DFT results

monoclinic ZrO2 (P2_1/c), Re dopant on a Zr site, ground-state configuration in each charge state | r2SCAN (remark: the supercell may bias an open shell's anisotropy; not checked against measurements) | biaxial strain coefficient of the formation energy, (001) plane, tensile strain positive, charge state q = 0: 78 meV/% | dE_f/dε (uniaxial stress ∥ [100], tensile ε > 0, q = 0): -7 meV/%
gas-phase reaction MoO2(tBu-amd)2 → MoO2(tBu-amd) + tBu-amd, tBu-amd: N,N'-di-tert-butylacetamidinato | PBE0-D3(BJ) | closest Mo···N distance to the leaving ligand in the undissociated reactant: 2.115 Å | longest Mo-N(leaving ligand) distance in the reactant geometry: 2.303 Å | overall Wiberg-Mayer bond order between the leaving ligand and the rest of the complex: 0.87 | Bader fragment charge of the leaving ligand before dissociation: -0.47 e | electronic dissociation energy to frozen fragments: 406 kJ mol⁻¹
amorphous SiO2 surface bearing 4.1 OH groups per nm², reaction O-H* + benzaldehyde → O-(benzaldehyde·H)*, 1.45 nm² supercell | rev-vdW-DF2//r2SCAN+rVV10 (remark: not checked against measurements; one patch of a glass that a learned potential made; the slab has a lower form) | adsorbed-product state energy with respect to the isolated reactants (with annealing of the surface): -0.83 eV
a shorted capacitor of polar (Pca21) Hf0.5Zr0.5O2 (001) between Nb(110) electrodes, 8 cation planes thick, ordered alloy, bcc Nb strained to fit the film, abrupt single-domain model, polarization counted from cubic fluorite, at the interface that the polarization points away from | r2SCAN+rVV10 (remark: not checked against measurements) | areal density of Hf(film)–Nb(electrode) contacts: 11.4 per nm² | shortest Hf(film)–Nb(electrode) distance: 3.10 Å | interatomic distance averaged over Hf(film)···Nb(electrode) contacts: 3.33 Å
a-InGaZnO4 cooled at a rate of 270 × 10¹² K/s, O atom (bonded to 1 In, 1 Ga and 2 Zn at 1.89 to 2.15 Å), pristine structure from quench run 7 | r2SCAN with semicore states (remark: such values missed their lab check; a learned potential made the glass) | nuclear quadrupole coupling constant C_Q of ¹⁷O: -3.37 MHz
Si(111) surface with each topmost Si atom bonded to one F atom, etch step (*Si)3SiF + H2O(g) → (*Si)3Si(OH) + HF(g) (H2O replacing F), 1.15 nm² surface cell | HSE06-D3(BJ)//r2SCAN+rVV10 (remark: its k-points omit Γ, so the gap may be too wide) | computed thin-slab bandgap (before the etch step, surface states included): 1.74 eV | pre-reaction highest occupied energy level of the slab with respect to vacuum: -7.18 eV | lowest unoccupied level of the slab relative to the vacuum level before reaction: -5.44 eV | computed HOMO–LUMO gap of the thin slab at the transition state, including surface states: 1.74 eV | computed post-step slab gap (thin slab, incl. surface states, free of gaseous products): 1.73 eV | E_HOMO of the reacted slab (E_vac = 0, any gas product removed): -6.88 eV
[AlMe2(OiPr)]2 adsorbed on bare Cu(111), intact molecule, surface coverage 0.67 nm^-2 | r2SCAN+rVV10 | E_def(surface): 0.02 eV | adsorbate strain energy (distortion/interaction analysis): 0.12 eV | interaction energy between the deformed adsorbate and the deformed surface: -1.31 eV | non-local dispersion part of the adsorption energy: -0.81 eV
polar o-HfO2 co-doped on the cation sublattice with Al (6.25%) and Nb (6.25%), zero external stress, random alloy modelled by one Hf28Al2Nb2O64 SQS | r2SCAN+rVV10 (remark: not checked against measurements) | average ion-clamped dielectric constant ε_∞: 4.77
neon–chromium neutral-atom pair in isolation, lowest-energy electronic solution found, classical scattering integral over the repulsive part of the pair potential, energy as E_CM | scalar-relativistic LDA (remark: not checked against measurements) | MTCS at 100 eV: 2.53 Å² | MTCS at 300 eV: 1.35 Å² | MTCS at 1000 eV: 0.651 Å² | MTCS at 3000 eV: 0.289 Å²
3-layer WS2 slab with the stacking sequence AbA-CaC-AbA, registry given bottom first, anions in caps, applied E_z = D/ε0 with z pointing up, frozen ions, vacuum potential offset is upper side minus lower side, applied ramp subtracted | rev-vdW-DF2 (remark: not checked against measurements) | dipole potential step at E_ext = 2 V/nm: 3118.3 mV
P42/nmc tetragonal ZrO2, La on 6.25% of cation sites, compensating O vacancies on 1.56% of O sites, film constrained in plane to the (001) net of the polar phase, biaxially strained by -2%, own lowest-energy orientation, alloy modeled by one Zr30La2O63 SQS | r2SCAN+rVV10 | mass per unit volume: 6.137 g/cc | ω_eff of the polar phonons: 170 cm-1
gaseous ZrCp(NMe2)2, name: (cyclopentadienyl)bis(dimethylamido)zirconium | ωB97X-D3(BJ) | algebraically smallest sum of Hirshfeld atomic spin populations over one NMe2 ligand: 0.01 | highest Hirshfeld fragment spin population among the dimethylamido ligands: 0.04
cuprite Cu2O, N dopant on an O site, ground-state configuration in each charge state | HSE06 (remark: not checked against measurements) | (0/-1) level relative to the valence band maximum: 0.63 eV | pressure coefficient of the (0/-1) transition level relative to the valence band maximum: -6 meV/GPa | linear pressure coefficient of E_CBM − ε(0/-1): 30 meV/GPa
wurtzite GaN with 8.33% B on the cation sublattice, (0001) film, -2% biaxial strain, one Ga44B4N48 SQS | r2SCAN (remark: not checked against measurements) | ε_⊥^S (static, E ⊥ c): 9.22 | c-axis static dielectric constant, strain-clamped: 11.04
zincblende SiC, Ti dopant on a C site, charge state +2, off-site Ti (interstitial–vacancy-like), free-carrier scattering neglected, defect concentration 1×10²⁰ cm⁻³ | PBEsol (partly with r2SCAN force constants) + T-matrix and Boltzmann transport (remark: the same calculation in r2SCAN missed its lab check on dopants that give free carriers; from a small supercell, whose images affect the defect strongly) | average mass-only phonon-defect scattering rate at 2 THz: 0.13 ns⁻¹ | average mass-only phonon-defect scattering rate at 3 THz: 0.82 ns⁻¹ | average mass-only phonon-defect scattering rate at 4 THz: 3.4 ns⁻¹ | average mass-only phonon-defect scattering rate at 6 THz: 42 ns⁻¹ | average mass-only phonon-defect scattering rate at 8 THz: 84 ns⁻¹ | average mass-only phonon-defect scattering rate at 12 THz: 38 ns⁻¹
amorphous Al2O3 with 7.2 OH per nm², C atom (bonded to H, 2 C and Ru; one of 5 alike) of intact adsorbed RuCpEt(CO)2, coverage 0.90 per nm² | r2SCAN ΔSCF on r2SCAN+rVV10 geometries (remark: not checked against measurements; one small patch, and a learned potential made the glass; the surface is metastable, as it has a lower form) | core-level C 1s binding-energy shift (relative to C bonded to H, 2 C and Ru in gaseous RuCpEt(CO)2): -0.50 eV | initial-state part of the C 1s shift (relative to C bonded to H, 2 C and Ru in gaseous RuCpEt(CO)2): 0.23 eV | final-state (screening) part of the C 1s shift (relative to C bonded to H, 2 C and Ru in gaseous RuCpEt(CO)2): -0.73 eV
zinc-blende SiGe (F-43m), B on Ge's site, an ordered alloy, charge -1, Td symmetry, local vibrational mode: the 2nd highest of 2, 3-fold degenerate, in a phonon gap | r2SCAN (remark: its lab check passed, but had no case like this) | mode frequency (harmonic): 289 cm-1 | ω_harm (64-site cell, 1 k-point): 289 cm-1 | harmonic LVM frequency for ¹⁰B instead of ¹¹B at the defect B site: 290 cm-1
reaction Ir(acac)3(g) + 57/2 O3(g) → Ir(s) + 9 CO2(g) + 6 CO(g) + 57/2 O2(g) + 21/2 H2O(g), acac: acetylacetonate | RPBE//rev-vdW-DF2 (remark: this method missed its lab check, putting depositions too far uphill) | reaction energy without zero-point or thermal corrections: -95.20 eV | Gibbs free energy of reaction at 200 °C and 1 bar partial pressure of each gas: -112.79 eV | Gibbs free energy of reaction at 300 °C and 1 bar partial pressure of each gas: -116.43 eV | Gibbs free energy of reaction at 400 °C and 1 bar partial pressure of each gas: -120.00 eV
non-crystalline Si3N4 with 4.3 surface NH2 and 4.3 surface NH per square nanometer, reaction Mo(MeCp)(CO)2(NO) → Mo(MeCp)(CO)(NO)* + CO (Mo(MeCp)(CO)2(NO) = dicarbonyl(methylcyclopentadienyl)(nitrosyl)molybdenum), 1.16 nm² supercell | r2SCAN+rVV10 (remark: this method missed its lab check on barriers; its edge-sharing tetrahedra may be unusually reactive; one patch of a glass that a learned potential made; the slab has a lower form) | energy barrier with respect to the adsorbed state: 1.27 eV | transition-state energy relative to the separated reactants: 0.40 eV
gas-phase ion-pair formation e⁻ + SiH3(Me-amd) → SiH2(Me-amd)⁺ + H⁻ + e⁻, Me-amd: N,N'-dimethylacetamidinato | PBE0-D3(BJ)//ωB97X-D3(BJ) (remark: not checked against measurements) | thermochemical onset at 0 K: 7.50 eV
Si(NH2)2F-NH2 + H2O reaction in aqueous solution (Si–N cleavage, silicon nitride cluster model), associative pathway in pure water, 3 extra explicit H2O | LC-ωPBE-D3(BJ)/SMD//B3LYP-D4 (remark: this method missed its lab check) | Gibbs energy ΔG of the post-reactive complex relative to the reactants at infinite separation (25 °C): -70.4 kJ mol⁻¹
amorphous HfO2 with 6.7 OH per nm², F atom (bonded to B; accepting an H bond from O; one of 2 alike) of intact adsorbed BF3, coverage 0.84 per nm² | PBEsol ΔSCF on r2SCAN+rVV10 geometries (remark: not checked against measurements; one small patch, and a learned potential made the glass; a bond of the surface opens) | ΔBE(F 1s) vs. F bonded to B in BF3(g): -3.97 eV
amorphous InGaZnO_x (In/Ga/Zn molar ratio 2/1/1), O atom (of a hydroxyl; neighbours Zn at 2.11 Å (which has 4 O), In at 2.22 Å (4 O), In at 2.26 Å (7 O); H at 0.967 Å; 0.97 Å from the defect) at interstitial H (charge -1; as a hydroxyl; nearest metals Ga at 2.4 Å, In at 2.5 Å, In at 2.6 Å, Zn at 2.7 Å and In at 3.0 Å) | HSE06 ΔSCF on r2SCAN geometries (remark: a learned potential made the glass; it may ionize in a larger cell; metals trap two of the electrons, and in HSE06 such forms are almost never as stable as charge +1; without the cell's charged background, about 0.2 eV higher per unit of positive charge) | O 1s core-level shift (CLS) from the mean O binding energy in the pristine film: 0.62 eV
aqueous-phase scission by HF of the phosphorus–oxygen bond in PO(OH)2-OPO(OH)2 (a cluster representing phosphorus-doped silica glass), 3 additional explicit water molecules, 1 M etchant, associative mechanism | ωB97M-V/SMD//B3LYP-D4 (remark: this method missed its lab check) | electronic energy of the reactant complex relative to the isolated reactants: -83.8 kJ mol⁻¹ | electronic energy change from the isolated reactants to the first TS (phosphorus–fluorine bond formation and hydrogen transfer): -11.8 kJ mol⁻¹ | E_el(INT1, adduct) − E_el(separated reactants): -32.6 kJ mol⁻¹ | E_el(TS2, H transfer) − E_el(separated reactants): -31.0 kJ mol⁻¹ | electronic energy of the adduct intermediate IM2 with respect to the separated reactants: -58.4 kJ mol⁻¹ | electronic energy of the third transition state (P–O bond breaking with hydrogen transfer) with respect to the isolated reactants: -44.9 kJ mol⁻¹
TiN(111) ending in a complete oxygen layer at the would-be nitrogen sites, with every third O atom bonded to H, reaction pyridine → C5H4N* + H* (by C-H scission), 0.93 nm² supercell | rev-vdW-DF2//r2SCAN+rVV10 (remark: r2SCAN+rVV10 missed its lab check on barriers; from a constrained structure, not a true saddle) | energy barrier with respect to the adsorbed state: 3.59 eV | transition-state energy relative to the separated reactants: 2.81 eV
amorphous InGaZnO_x (In/Ga/Zn molar ratio 2/2/1), O atom (bonded to 3 In and 1 Ga; 3.55 Å from the defect) at interstitial H (charge +1; as a hydroxyl; nearest metals Ga at 2.3 Å, Ga at 2.3 Å, Zn at 2.4 Å, Zn at 2.5 Å and In at 2.6 Å) | HSE06 on r2SCAN geometries (remark: such values missed their lab check; a learned potential made the glass; includes a lasting rearrangement of the glass) | nuclear quadrupole coupling constant C_Q of ¹⁷O: 2.80 MHz
rutile TiO2, (110) film clamped to the lattice of SnO2, space group Ima2 | r2SCAN+rVV10 (remark: not checked against measurements) | strain-induced energy change ΔE from the zero-stress state: 282.3 meV per formula unit | average in-plane normal stress (positive in tension): 17.9 GPa | strain applied to the film plane via the basal-plane lattice parameter (tension positive): 3.56 % | in-plane strain imposed via lattice parameter c (positive = tensile): 8.48 %
gaseous GaH3(NH3), name: amminetrihydridogallium | ωB97M-V//ωB97X-D3(BJ) | energy change of the cation on relaxation from the neutral geometry (cation consists of weakly bound fragments): -1.56 eV
dissociation of adsorbed SiCH2CHCH2 into adsorbed CH2CHCH2 and an adsorbed Si atom on Si-terminated CoSi2(111) | harmonic transition-state theory on optB88-vdW//rev-vdW-DF2 (remark: the same calculation in rev-vdW-DF2 missed its lab check on barriers) | log10(k_1/s⁻¹), forward step, T = 200 °C: 7.7 | log10(k_1/s⁻¹), forward step, T = 300 °C: 8.5 | log10(k_1/s⁻¹), forward step, T = 400 °C: 9.1 | log10 of the reverse rate constant in s⁻¹ at 300 °C, per site at unit coverages: 11.3
zb-AlN:Mg,Mo with Mg on 12.5% and Mo on 4.17% of cation sites, zero external stress, random alloy modelled by one Al40Mg6Mo2N48 SQS | r2SCAN (remark: not checked against measurements) | E − E_wz: 53.4 meV per formula unit
the aqueous cleavage of the Hf-N bond of Hf(OH)3-NH2 (a cluster model of the oxidised surface of a nitride of Hf) by HF, 3 further explicit waters, etchant at 1 mol/L, a path on which the metal first binds the new group | r2SCAN-D4/SMD//B3LYP-D4 (remark: this method missed its lab check; the change with temperature is unreliable; the metal has fewer neighbors than in many solids, so may react far more easily than its film; the metal may hold too few waters; ωB97M-V's barriers on metals are below measured ones) | log10 k (Eyring, per bond, k in s⁻¹, 80 °C, 1 M etchant): 4.7
gas-phase dissociative ionization e⁻ + Zr(MeCp)Me → ZrMe + MeCp⁺ + 2 e⁻ | B2GP-PLYP-D3(BJ)//ωB97X-D3(BJ) (remark: not checked against measurements; a ground state's spin is unsure; spin-contaminated) | thermochemical onset at 0 K: 12.59 eV